| Formula | Symmetry | Method | Average nearest-neighbor distance around Ta (CN = 3) [Å] |
|---|---|---|---|
| triclinic TaNbN | P1 | PBEsol | 2.141 |